DFT results

[HSE06] Na₂CdSnS₃Se [Cm, no. 8]: calculated band gap = 2.28 eV